Formula	Space group	Case	Functional	Remark	Energy of formation [eV]
Ba3LaFe2O9	P-3m1	neutral Fe vacancy, 30-atom cell, from the pure elements	WC	doubtful: it includes the strain energy of another functional's geometry	7.88
CdSn4Te5	I4/mmm	neutral Te vacancy (next to 1 Cd and 5 Sn), 50-atom cell, from the pure elements	DFT-PBEsol	-	1.99
Bi5S8	F-43m	neutral Bi interstitial, 26-atom cell, Bi-rich	DFT (LDA)	doubtful: it includes the strain energy of another functional's geometry	-1.96
Ti10AuSb5	#5	neutral V_Sb (next to 2 Au and 8 Ti), 32-atom cell, from the pure elements	r2SCAN+SOC	doubtful: it includes the strain energy of another functional's geometry	3.08
Pb2CdSe2Te	P-3m1	neutral Cd-on-Pb antisite, 24-atom cell, from the pure elements	hybrid DFT (HSE06)	doubtful: it includes the strain energy of another functional's geometry	0.16
YAgAl2	#12	neutral V_Y (16-fold site), 36-atom cell, from the pure elements	rev-vdW-DF2	doubtful: it includes the strain energy of another functional's geometry	2.77
Ir2CuAl4	R-3m	neutral Al vacancy (10-fold site), 49-atom cell, from the pure elements	DFT (r2SCAN)	-	2.03
LaIrSb	P31m	neutral Sb vacancy, 27-atom cell, from the pure elements	SevenNet-0 (machine-learned potential)	-	2.04
LaYRu4	#216	neutral Ru_Y, 24-atom cell, from the pure elements	rev-vdW-DF2	doubtful: it includes the strain energy of another functional's geometry	3.45
Sc10Sb3As3	#189	neutral Sc_Sb, 32-atom cell, from the pure elements	DFT (LDA)	doubtful: it includes the strain energy of another functional's geometry	3.64
Hf2Zr3N4	P-3m1	neutral Zr vacancy (3-fold site), 36-atom cell, from the pure elements	SOGGA	doubtful: it includes the strain energy of another functional's geometry	3.75
TiNb2Ru4Al	R-3m	neutral Ru vacancy (next to 3 Al, 4 Nb and 1 Ti), 32-atom cell, from the pure elements	r2SCAN+SOC	doubtful: it includes the strain energy of another functional's geometry	1.74